DFT results

According to TASK on r2SCAN geometries, GaAs (F-43m) at a substitutional Te doping level of 6.9×10²⁰ cm⁻³ (As-site dopant fraction x = 3.12%) (periodic array of neutral dopants, at the undoped r2SCAN lattice, no spin-orbit coupling) (remark: the same calculation in HSE06 missed its lab check) has a computed band-gap change ΔE_g for jellium electron doping of the pure host to the same carrier concentration of -0.015 eV.
At the DFT-r2SCAN level, heavily indium-doped 3C-SiC (F-43m, doping concentration 3.0×10²¹ cm⁻³, 6.25% Si-site substitution) (periodic array of neutral dopants, at the undoped r2SCAN lattice, no spin-orbit coupling) (remark: the same calculation in HSE06 missed its lab check) shows a computed band-gap change ΔE_g for jellium hole doping of the pure host to the same carrier concentration of 0.077 eV, a hole optical effective mass (undoped host, same hole concentration, jellium background) of 0.740 m_0 and a bare plasma frequency ω_p of the pristine host at equal hole density in a uniform neutralising background of 2.37 eV.
According to DFT-r2SCAN, the P-4m2 phase of Si3Ge with antimony substituted for 0.694% of its silicon atoms (2.5×10²⁰ dopants per cm³) (ordered alloy, periodic array of neutral dopants, site beside 2 Si and 2 Ge, at the undoped r2SCAN lattice, site symmetry mm2, no spin-orbit coupling) (remark: the same calculation in HSE06 missed its lab check; another form is close in energy, and other methods may prefer it) has a computed band-gap change ΔE_g for jellium electron doping of the pure host to the same carrier concentration of 0.000 eV.
At the LAK on r2SCAN+rVV10 geometries level, 2H-WSe2 (P63/mmc) with a substitutional As_Se density of 6.7×10²⁰ cm⁻³ (2.08% of the Se sublattice) (bulk layered crystal, periodic array of neutral dopants, at the undoped r2SCAN+rVV10 lattice, no spin-orbit coupling) (remark: the same calculation in HSE06 missed its lab check) shows a computed band-gap change ΔE_g for jellium hole doping of the pure host to the same carrier concentration of 0.001 eV.
According to TASK on r2SCAN geometries, GaAs (F-43m) with Si on 1.56% of the As sites (3.4×10²⁰ cm⁻³) (periodic array of neutral dopants, at the undoped r2SCAN lattice, no spin-orbit coupling) (remark: the same calculation in HSE06 missed its lab check) has a computed band-gap change ΔE_g for jellium hole doping of the pure host to the same carrier concentration of 0.004 eV, an optical bandgap increase of the undoped host with as many holes in a homogeneous neutralizing background of 0.288 eV, a hole optical effective mass (undoped host, same hole concentration, jellium background) of 0.385 m_0 and a bare plasma frequency ω_p of the pristine host at equal hole density in a uniform neutralising background of 1.11 eV.
According to TASK on r2SCAN+rVV10 geometries, substitutionally doped 2H-WSe2 (P63/mmc, As on Se, site fraction 6.25%, N_As = 2.0×10²¹ cm⁻³) (bulk layered crystal, periodic array of neutral dopants, at the undoped r2SCAN+rVV10 lattice, no spin-orbit coupling) (remark: the same calculation in HSE06 missed its lab check) has a computed band-gap change ΔE_g for jellium hole doping of the pure host to the same carrier concentration of 0.008 eV.
At the LAK on r2SCAN geometries level, GaAs (F-43m) with Si on 1.56% of the Ga sites (3.4×10²⁰ cm⁻³) (periodic array of neutral dopants, at the undoped r2SCAN lattice, no spin-orbit coupling) (remark: the same calculation in HSE06 missed its lab check) shows a computed band-gap change ΔE_g for jellium electron doping of the pure host to the same carrier concentration of -0.004 eV.
According to LAK on r2SCAN geometries, InP (F-43m) at a substitutional S doping level of 6.1×10²⁰ cm⁻³ (P-site dopant fraction x = 3.12%) (periodic array of neutral dopants, at the undoped r2SCAN+rVV10 lattice, no spin-orbit coupling) (remark: the same calculation in HSE06 missed its lab check) has a computed band-gap change ΔE_g for jellium electron doping of the pure host to the same carrier concentration of -0.005 eV.
According to LAK on r2SCAN geometries, InAs (F-43m) at a substitutional Cd doping level of 5.6×10²⁰ cm⁻³ (In-site dopant fraction x = 3.12%) (periodic array of neutral dopants, at the undoped r2SCAN+rVV10 lattice, no spin-orbit coupling) (remark: the same calculation in HSE06 missed its lab check) has a computed band-gap change ΔE_g for jellium hole doping of the pure host to the same carrier concentration of 0.005 eV, an optical bandgap increase of the undoped host with as many holes in a homogeneous neutralizing background of 0.357 eV, a hole optical effective mass (undoped host, same hole concentration, jellium background) of 0.492 m_0 and a bare plasma frequency ω_p of the pristine host at equal hole density in a uniform neutralising background of 1.25 eV.
At the TASK on r2SCAN geometries level, InAs (F-43m) at a substitutional Si doping level of 6.6×10²⁰ cm⁻³ (As-site dopant fraction x = 3.7%) (periodic array of neutral dopants, at the undoped r2SCAN+rVV10 lattice, no spin-orbit coupling) (remark: the same calculation in HSE06 missed its lab check) shows a computed band-gap change ΔE_g for jellium hole doping of the pure host to the same carrier concentration of 0.014 eV, an optical bandgap increase of the undoped host with as many holes in a homogeneous neutralizing background of 0.416 eV, a hole optical effective mass (undoped host, same hole concentration, jellium background) of 0.467 m_0 and a bare plasma frequency ω_p of the pristine host at equal hole density in a uniform neutralising background of 1.39 eV.
At the DFT-r2SCAN level, tantalum-doped SnO2 (P42/mnm) with [Ta_Sn] = 5.7×10²⁰ cm⁻³ (2.08% of that sublattice) (periodic array of neutral dopants, at the undoped r2SCAN lattice, no spin-orbit coupling) (remark: the same calculation in HSE06 missed its lab check) shows a computed band-gap change ΔE_g for jellium electron doping of the pure host to the same carrier concentration of -0.003 eV, a shift of the absorption edge to higher energy in the dopant-free host with the same number of extra electrons in jellium of 1.026 eV, a m*_opt (undoped host + jellium, same electron concentration) of 0.344 m_0 and an unscreened plasma frequency of the undoped host with the same number of electrons in a jellium background of 1.52 eV.
At the HSE06 on r2SCAN geometries level, β-Ga2O3 (space group C2/m) doped with 9.5×10²⁰ cm⁻³ Zr substituting for 2.5% of the Ga (periodic array of neutral dopants, site beside 6 O, at the undoped r2SCAN lattice, no spin-orbit coupling) (remark: this method missed its lab check) shows a computed band-gap change ΔE_g for jellium electron doping of the pure host to the same carrier concentration of -0.108 eV, a shift of the absorption edge to higher energy in the dopant-free host with the same number of extra electrons in jellium of 0.978 eV, a m*_opt (undoped host + jellium, same electron concentration) of 0.404 m_0 and an unscreened plasma frequency of the undoped host with the same number of electrons in a jellium background of 1.80 eV.
According to LAK on r2SCAN geometries, R3m InGaZnO4 with Lu substituted for 6.25% of the Zn atoms (7.7×10²⁰ cm⁻³) (crystal with Ga and Zn in separate layers, periodic array of neutral dopants, at the undoped r2SCAN lattice, no spin-orbit coupling) (remark: the same calculation in HSE06 missed its lab check) has a computed band-gap change ΔE_g for jellium electron doping of the pure host to the same carrier concentration of 0.010 eV, a shift of the absorption edge to higher energy in the dopant-free host with the same number of extra electrons in jellium of 0.990 eV, a m*_opt (undoped host + jellium, same electron concentration) of 0.393 m_0 and an unscreened plasma frequency of the undoped host with the same number of electrons in a jellium background of 1.64 eV.
At the DFT-r2SCAN level, InAs (F-43m) at a substitutional Te doping level of 6.6×10²⁰ cm⁻³ (As-site dopant fraction x = 3.7%) (periodic array of neutral dopants, at the undoped r2SCAN+rVV10 lattice, no spin-orbit coupling) (remark: the same calculation in HSE06 missed its lab check) shows a computed band-gap change ΔE_g for jellium electron doping of the pure host to the same carrier concentration of -0.009 eV.
At the LAK on r2SCAN geometries level, monoclinic β-Ga2O3 (C2/m) with 8.33% of the Ga atoms replaced by Si (3.2×10²¹ cm⁻³) (periodic array of neutral dopants, site beside 4 O, at the undoped r2SCAN lattice, no spin-orbit coupling) (remark: the same calculation in HSE06 missed its lab check) shows a computed band-gap change ΔE_g for jellium electron doping of the pure host to the same carrier concentration of -0.023 eV, a shift of the absorption edge to higher energy in the dopant-free host with the same number of extra electrons in jellium of 1.880 eV, a m*_opt (undoped host + jellium, same electron concentration) of 0.585 m_0 and an unscreened plasma frequency of the undoped host with the same number of electrons in a jellium background of 2.73 eV.
At the LAK on r2SCAN geometries level, InP (F-43m) at a substitutional Si doping level of 7.3×10²⁰ cm⁻³ (In-site dopant fraction x = 3.7%) (periodic array of neutral dopants, at the undoped r2SCAN+rVV10 lattice, no spin-orbit coupling) (remark: the same calculation in HSE06 missed its lab check) shows a computed band-gap change ΔE_g for jellium electron doping of the pure host to the same carrier concentration of -0.006 eV.
According to HSE06 on r2SCAN geometries, SiGe (F-43m) at a substitutional Bi doping level of 8.7×10²⁰ cm⁻³ (Si-site dopant fraction x = 3.7%) (ordered alloy, periodic array of neutral dopants, at the undoped r2SCAN lattice, no spin-orbit coupling) (remark: this method missed its lab check) has a computed band-gap change ΔE_g for jellium electron doping of the pure host to the same carrier concentration of -0.036 eV, a m*_opt (undoped host + jellium, same electron concentration) of 0.361 m_0 and an unscreened plasma frequency of the undoped host with the same number of electrons in a jellium background of 1.82 eV.
According to LAK on r2SCAN geometries, ZnO:Ga (P63mc, [Ga] = 2.6×10²¹ cm⁻³, 6.25% of Zn sites) (periodic array of neutral dopants, at the undoped r2SCAN lattice, no spin-orbit coupling) (remark: the same calculation in HSE06 missed its lab check) has a computed band-gap change ΔE_g for jellium electron doping of the pure host to the same carrier concentration of -0.026 eV, a shift of the absorption edge to higher energy in the dopant-free host with the same number of extra electrons in jellium of 1.948 eV, a m*_opt (undoped host + jellium, same electron concentration) of 0.579 m_0 and an unscreened plasma frequency of the undoped host with the same number of electrons in a jellium background of 2.51 eV.
At the DFT-r2SCAN level, zinc-blende SiC (3C, F-43m) containing 4.5×10²⁰ Bi atoms/cm³ in place of 0.926% of the C atoms (periodic array of neutral dopants, at the undoped r2SCAN lattice, no spin-orbit coupling) (remark: the same calculation in HSE06 missed its lab check) shows a computed band-gap change ΔE_g for jellium electron doping of the pure host to the same carrier concentration of -0.004 eV, a m*_opt (undoped host + jellium, same electron concentration) of 0.326 m_0 and an unscreened plasma frequency of the undoped host with the same number of electrons in a jellium background of 1.38 eV.
At the DFT-r2SCAN level, Fd-3m Si_(1−x)Sb_x with x = 0.463% (2.3×10²⁰ substitutional Sb atoms per cm³) (periodic array of neutral dopants, at the undoped r2SCAN lattice, no spin-orbit coupling) (remark: the same calculation in HSE06 missed its lab check) shows a computed band-gap change ΔE_g for jellium electron doping of the pure host to the same carrier concentration of -0.002 eV, a m*_opt (undoped host + jellium, same electron concentration) of 0.308 m_0 and an unscreened plasma frequency of the undoped host with the same number of electrons in a jellium background of 1.01 eV.
According to TASK on r2SCAN geometries, Si (Fd-3m) with In on 3.12% of the Si sites (1.5×10²¹ cm⁻³) (periodic array of neutral dopants, at the undoped r2SCAN lattice, no spin-orbit coupling) (remark: the same calculation in HSE06 missed its lab check) has a computed band-gap change ΔE_g for jellium hole doping of the pure host to the same carrier concentration of 0.034 eV, a hole optical effective mass (undoped host, same hole concentration, jellium background) of 0.363 m_0 and a bare plasma frequency ω_p of the pristine host at equal hole density in a uniform neutralising background of 2.42 eV.
At the DFT-r2SCAN level, zinc-blende SiC (3C, F-43m) containing 7.6×10²⁰ Bi atoms/cm³ in place of 1.56% of the C atoms (periodic array of neutral dopants, at the undoped r2SCAN lattice, no spin-orbit coupling) (remark: the same calculation in HSE06 missed its lab check) shows a computed band-gap change ΔE_g for jellium electron doping of the pure host to the same carrier concentration of -0.006 eV, a m*_opt (undoped host + jellium, same electron concentration) of 0.343 m_0 and an unscreened plasma frequency of the undoped host with the same number of electrons in a jellium background of 1.74 eV.
At the TASK on r2SCAN geometries level, InAs:Sn (F-43m, [Sn] = 1.1×10²¹ cm⁻³, 6.25% of the In sublattice) (periodic array of neutral dopants, at the undoped r2SCAN+rVV10 lattice, no spin-orbit coupling) (remark: the same calculation in HSE06 missed its lab check) shows a computed band-gap change ΔE_g for jellium electron doping of the pure host to the same carrier concentration of -0.037 eV.
At the DFT-r2SCAN level, Si (Fd-3m) with Al on 1.85% of the Si sites (9.2×10²⁰ cm⁻³) (periodic array of neutral dopants, at the undoped r2SCAN lattice, no spin-orbit coupling) (remark: the same calculation in HSE06 missed its lab check) shows a computed band-gap change ΔE_g for jellium hole doping of the pure host to the same carrier concentration of 0.019 eV, a hole optical effective mass (undoped host, same hole concentration, jellium background) of 0.373 m_0 and a bare plasma frequency ω_p of the pristine host at equal hole density in a uniform neutralising background of 1.84 eV.
According to TASK on r2SCAN geometries, InAs:C (F-43m, [C] = 1.1×10²¹ cm⁻³, 6.25% of the As sublattice) (periodic array of neutral dopants, at the undoped r2SCAN+rVV10 lattice, no spin-orbit coupling) (remark: the same calculation in HSE06 missed its lab check) has a computed band-gap change ΔE_g for jellium hole doping of the pure host to the same carrier concentration of 0.024 eV, an optical bandgap increase of the undoped host with as many holes in a homogeneous neutralizing background of 0.596 eV, a hole optical effective mass (undoped host, same hole concentration, jellium background) of 0.490 m_0 and a bare plasma frequency ω_p of the pristine host at equal hole density in a uniform neutralising background of 1.77 eV.
At the HSE06 on r2SCAN+rVV10 geometries level, substitutionally doped 2H-WSe2 (P63/mmc, P on Se, site fraction 6.25%, N_P = 2.0×10²¹ cm⁻³) (bulk layered crystal, periodic array of neutral dopants, at the undoped r2SCAN+rVV10 lattice, no spin-orbit coupling) (remark: this method missed its lab check) shows a computed band-gap change ΔE_g for jellium hole doping of the pure host to the same carrier concentration of -0.036 eV.
According to LAK on r2SCAN+rVV10 geometries, V-substituted 2H-WSe2 (P63/mmc, 3.12% of W replaced, N_V = 5.0×10²⁰ cm⁻³) (bulk layered crystal, periodic array of neutral dopants, at the undoped r2SCAN+rVV10 lattice, no spin-orbit coupling) (remark: the same calculation in HSE06 missed its lab check) has a computed band-gap change ΔE_g for jellium hole doping of the pure host to the same carrier concentration of 0.001 eV.
At the DFT-r2SCAN level, GaAs (F-43m) at a substitutional Ge doping level of 8.1×10²⁰ cm⁻³ (As-site dopant fraction x = 3.7%) (periodic array of neutral dopants, at the undoped r2SCAN lattice, no spin-orbit coupling) (remark: the same calculation in HSE06 missed its lab check) shows a computed band-gap change ΔE_g for jellium hole doping of the pure host to the same carrier concentration of 0.007 eV, an optical bandgap increase of the undoped host with as many holes in a homogeneous neutralizing background of 0.477 eV, a hole optical effective mass (undoped host, same hole concentration, jellium background) of 0.415 m_0 and a bare plasma frequency ω_p of the pristine host at equal hole density in a uniform neutralising background of 1.64 eV.
According to LAK on r2SCAN geometries, GaAs (F-43m) at a substitutional Mg doping level of 3.4×10²⁰ cm⁻³ (Ga-site dopant fraction x = 1.56%) (periodic array of neutral dopants, at the undoped r2SCAN lattice, no spin-orbit coupling) (remark: the same calculation in HSE06 missed its lab check) has a computed band-gap change ΔE_g for jellium hole doping of the pure host to the same carrier concentration of 0.000 eV, an optical bandgap increase of the undoped host with as many holes in a homogeneous neutralizing background of 0.281 eV, a hole optical effective mass (undoped host, same hole concentration, jellium background) of 0.411 m_0 and a bare plasma frequency ω_p of the pristine host at equal hole density in a uniform neutralising background of 1.07 eV.
At the DFT-r2SCAN level, SiGe (F-43m) at a substitutional P doping level of 3.7×10²⁰ cm⁻³ (Si-site dopant fraction x = 1.56%) (ordered alloy, periodic array of neutral dopants, at the undoped r2SCAN lattice, no spin-orbit coupling) (remark: the same calculation in HSE06 missed its lab check) shows a computed band-gap change ΔE_g for jellium electron doping of the pure host to the same carrier concentration of -0.004 eV, a m*_opt (undoped host + jellium, same electron concentration) of 0.333 m_0 and an unscreened plasma frequency of the undoped host with the same number of electrons in a jellium background of 1.23 eV.
According to LAK on r2SCAN geometries, R3m-phase InGaZnO4 doped on the Zn site at Ge/(Ge + Zn) = 11.1 at.% (1.4×10²¹ Ge atoms/cm³) (crystal with Ga and Zn in separate layers, periodic array of neutral dopants, at the undoped r2SCAN lattice, no spin-orbit coupling) (remark: the same calculation in HSE06 missed its lab check) has a computed band-gap change ΔE_g for jellium electron doping of the pure host to the same carrier concentration of 0.033 eV, a shift of the absorption edge to higher energy in the dopant-free host with the same number of extra electrons in jellium of 1.894 eV, a m*_opt (undoped host + jellium, same electron concentration) of 0.623 m_0 and an unscreened plasma frequency of the undoped host with the same number of electrons in a jellium background of 2.46 eV.
According to LAK on r2SCAN geometries, SiGe:P (F-43m, [P] = 1.5×10²¹ cm⁻³, 6.25% of the Si sublattice) (ordered alloy, periodic array of neutral dopants, at the undoped r2SCAN lattice, no spin-orbit coupling) (remark: the same calculation in HSE06 missed its lab check) has a computed band-gap change ΔE_g for jellium electron doping of the pure host to the same carrier concentration of -0.008 eV.